DFT-PBE predicts that an indium substitutional on aluminum (In_Al) (site 1 of 2) in D022 hafnium trialuminide (sublattice concentration 1/27) has an a-axis length of 3.961 angstrom, a lattice constant c of 8.954 angstrom, a ⟨d⟩ from the doped site to its 12 NNs of 2.968 angstrom and a lattice volume change on a per-atom basis of 1.229 %.
HSE03 predicts that the 3C-aluminum nitride (110) surface (film thickness 7.8 Å) has a CBM depth below vacuum of 2.94 eV. Measurements on AlN (P63mc) find an electron affinity of 1.9 eV.